Compound & Space group & Case & Method & Result & experiment \\
\hline
monoclinic WO2 & P21/c & no spin & r²SCAN & density 10.77 g cm⁻³; cohesion energy 6.64 eV/atom; N(EF) 0.129 per eV per atom & WO2 (P21/c): cohesive energy = 6.71 eV per atom (heats of formation); WO2 (monoclinic, P21/c): density = 10.82 g/cm³ (X-ray density) \\
ZnPd2SiO5 & P2/c & - & r²SCAN & density 5.58 g cm⁻³; energy above the convex hull of competing phases 74 meV per atom; cohesion energy 4.74 eV/atom; N(EF) 0.02 per eV per atom & - \\
tetragonal Al1 Fe1 Sb1 & P4mm & - & r2SCAN+rVV10 & density 6.32 g cm⁻³; energy above the convex hull of competing phases 217 meV per atom; cohesion energy 3.80 eV/atom; N(EF) 0.60 per eV per atom & - \\
Ba3Mn3Hg2As3 & P4/nmm & - & r²SCAN & density 6.74 g cm⁻³; energy above the convex hull of competing phases 46 meV per atom; cohesion energy 3.14 eV/atom; N(EF) 0.58 per eV per atom & - \\